{"formula": "bare (111)-oriented rhodium surface", "case": "Cl atom (bonded to Ga, and to Rh of the surface; one of 2 alike) of intact adsorbed GaCl3, coverage 1.01 × 10¹⁴ cm⁻²", "xc": "r2SCAN+rVV10", "remark": "at best metastable, as a reacted form is lower", "bond length d(Cl-Ga) [Å]": 2.36, "Cl–Rh(surf) bond length [Å]": 2.40, "z − z(top heavy atom of the adsorbate-free surface) [Å]": 2.5}